We ran DFT (PBEsol) on Eu₂H₃Br in P-3m1, trigonal and found that its mean atomic volume is 15.6 Å^3/atom.
We ran HSE06 hybrid DFT on TiAuAl in P6₃/mmc, hexagonal and found that its DOS within ~0.2 eV of E_F is 0.580 states/eV per atom.